Computed values

## Au4KFrP2 (I-4m2), neutral P self-interstitial, 32-atom cell, from the pure elements
DFT (r2SCAN) results
defect formation enthalpy ΔHf: 2.0 eV